Calculated properties

EuLu2Te4 in P2/m, 151Eu Mössbauer spectrum | r²SCAN+rVV10 | chemical isomer shift of europium with respect to EuF₃ -11.8 mm/s | e²qQ for Eu -5.93 mm/s | principal EFG component V_zz at the Eu site -4.72 ×10²¹ V/m² | η_Q(Eu) 0.38
BaEuAu₂ in No. 31, Mössbauer signal from 151Eu nuclei | DFT-r2SCAN | chemical isomer shift of europium with respect to EuF₃ -6.9 mm/s | e²qQ for Eu 9.52 mm/s | principal EFG component V_zz at the Eu site 7.58 ×10²¹ V/m² | η_Q(Eu) 0.48
EuY₂Cu₂Al₇ in No. 166, Mössbauer signal from 151Eu nuclei | DFT-r2SCAN | chemical isomer shift of europium with respect to EuF₃ -7.6 mm/s | e²qQ for Eu 7.61 mm/s | principal EFG component V_zz at the Eu site 6.06 ×10²¹ V/m² | η_Q(Eu) 0.02
Ba₂EuReO₆ in No. 225, Mössbauer signal from 151Eu nuclei | DFT-r2SCAN | chemical isomer shift of europium with respect to EuF₃ -4.2 mm/s | e²qQ for Eu 0.00 mm/s
Cs2KEuF6 in Fm-3m, 151Eu Mössbauer spectrum | DFT-r2SCAN | chemical isomer shift of europium with respect to EuF₃ 2.5 mm/s
Ca₃EuMn₂O₈ in No. 99, Mössbauer signal from 151Eu nuclei | DFT-r2SCAN | chemical isomer shift of europium with respect to EuF₃ -4.9 mm/s
EuReH₉ in No. 63, Mössbauer signal from 151Eu nuclei | DFT-r2SCAN | chemical isomer shift of europium with respect to EuF₃ -14.3 mm/s | e²qQ for Eu -6.68 mm/s | principal EFG component V_zz at the Eu site -5.32 ×10²¹ V/m² | η_Q(Eu) 0.66
K2AgEuCl6 in R-3m, 151Eu Mössbauer spectrum | r²SCAN+rVV10 | chemical isomer shift of europium with respect to EuF₃ -2.1 mm/s
K₆EuI₈ in No. 225, Mössbauer signal from 151Eu nuclei | r²SCAN+rVV10 | chemical isomer shift of europium with respect to EuF₃ -13.7 mm/s | e²qQ for Eu 0.00 mm/s
RbEuSb in No. 129, Mössbauer signal from 151Eu nuclei | r²SCAN+rVV10 | chemical isomer shift of europium with respect to EuF₃ -9.3 mm/s | e²qQ for Eu 5.65 mm/s | principal EFG component V_zz at the Eu site 4.50 ×10²¹ V/m² | η_Q(Eu) 0.00
EuNpP2 in R-3m, 151Eu Mössbauer spectrum | DFT-r2SCAN | chemical isomer shift of europium with respect to EuF₃ -6.6 mm/s | e²qQ for Eu -2.63 mm/s | principal EFG component V_zz at the Eu site -2.10 ×10²¹ V/m² | η_Q(Eu) 0.00
Eu2Ru2O7 in Fd-3m, 151Eu Mössbauer spectrum | DFT-r2SCAN | chemical isomer shift of europium with respect to EuF₃ -1.6 mm/s